Calculated properties

copper(II) molybdate-III, F substitutional on O (FO) (next to 1 Cu and 1 Mo), 1 of 16 replaced by DFT (LDA) (remark: not the ground state; doubtful) => net magnetic moment of the simulation cell (spin only) 0.000 μB, maximum spin magnetic moment on a single atom 0.000 μB
ordered AgGa₀.₅Al₀.₅O₂ (space group I4̄), Zn substitutional on Ga (ZnGa), 1 of 4 replaced by DFT-r2SCAN => net magnetic moment of the simulation cell (spin only) 1 μB, maximum spin magnetic moment on a single atom 0.095 μB
Rb2SeCl6 (space group Fm-3m), neutral Cl-on-Se antisite, 36-atom cell by DFT (LDA) => net magnetic moment of the simulation cell (spin only) 1 μB, maximum spin magnetic moment on a single atom 0.370 μB
dimagnesium silicate (space group P3̄m1), Cr substitutional on Si (CrSi), 1 of 6 replaced by MS2 => net magnetic moment of the simulation cell (spin only) 2 μB, maximum spin magnetic moment on a single atom 1.756 μB
NiLiF₃ (space group R3̄), neutral Ni vacancy (VNi) (site 2 of 2), 40-atom simulation cell by DFT-r2SCAN => net magnetic moment of the simulation cell (spin only) 0.005 μB, maximum spin magnetic moment on a single atom 1.781 μB
lithia (space group Pnma), Pd substitutional on Li (PdLi) (3-fold site), Pd doping level: 12.5% by DFT-r2SCAN => net magnetic moment of the simulation cell (spin only) 1 μB, maximum spin magnetic moment on a single atom 0.680 μB
TiYSi₂O₇ (space group C2), H substitutional on O (HO) (site 2 of 4), H doping level: 7.14% by DFT-r2SCAN => net magnetic moment of the simulation cell (spin only) 3 μB, maximum spin magnetic moment on a single atom 1.236 μB
AlRbC₂O₆ (space group R3̄), Cd substitutional on Al (CdAl), 1 of 4 replaced by DFT (LDA) => net magnetic moment of the simulation cell (spin only) 1 μB, maximum spin magnetic moment on a single atom 0.087 μB